CdTe, substitutional Hg impurity at the Cd site, charge 0, atom: Cd with 4 Te at 2.84 Å, 4.6 Å from the defect
functional: HSE06 ΔSCF on r2SCAN geometries
remark: such values missed their lab check, which had only other elements
Cd 3d core-level binding energy shift from the defect-free crystal: -0.01 eV

GaN, pair made of a substitutional Cd impurity at the Ga site and a substitutional Sc impurity at the Ga site, charge -1, atom: Cd with 4 N at 2.18 Å, part of the defect
functional: PBEsol ΔSCF on r2SCAN geometries
remark: such values missed their lab check, which had only other elements
Cd 3d XPS chemical shift vs. Cd on the Ga site (q = -1): 0.06 eV

zinc-blende InP (space group F-43m), Cd on In's site next to N on P's site, charge -1, atom: Cd with 1 N at 2.30 Å and 3 P at 2.59 Å, part of the defect
functional: r2SCAN ΔSCF
remark: such values missed their lab check, which had only other elements; one k-point can split like atoms by about 0.3 eV
Cd 3d XPS chemical shift vs. Cd on the In site (q = -1): 0.08 eV
initial-state component of the Cd 3d XPS chemical shift, referenced to cadmium substituting for indium in the -1 charge state: -0.06 eV
final-state component of the Cd 3d CLS (vs. Cd_In with q = -1): 0.14 eV